Simulation summary

Crystal & Space group & System & Theory & Result \\
\hline
Sr$_{2}$PtAl & R3m, no. 160 & uniaxial strain ε = -2% along [11$\bar{2}$0] & r2SCAN & mean transverse strain ε$_{trans}$ 0.896 % \\
HfSn$_{2}$Se$_{6}$ & R$\bar{3}$, no. 148 & uniaxial strain ε = +1.2% along [11$\bar{2}$0] & rev-vdW-DF2 & calculated E$_{gap}$ 0.00 eV \\